Computed values

splitting of the Ge-Ge bond by aqueous F⁻ in the Ge(GeH₃)F₂-GeH₃ cluster representing germanium, with 3 extra explicit water molecules and 1 M etchant, via an associative route / ωB97M-V/C-PCM//B3LYP-D4 (remark: this method missed its lab check; the change with temperature is unreliable; B3LYP-D4 and ωB97M-V disagree, so the saddle may be misplaced; ωB97M-V's barriers for Ge and SiGe are far above those from measured etch rates) / log10 k (Eyring, per bond, k in s⁻¹, 80 °C, 1 M etchant): -5.1
reaction TiF4* + SiH3* → TiF3* + SiH3F* on Si-terminated C49-TiSi2(021) (axes a < c < b) / harmonic transition-state theory on rev-vdW-DF2 (remark: this method missed its lab check on barriers; the surface itself rearranges; only an estimate, as no saddle converged; further bonds break past the saddle) / log₁₀(k_−1/s⁻¹), reverse step, per site with θ = 1 for each reacting adsorbate, T = 300 °C: 6.9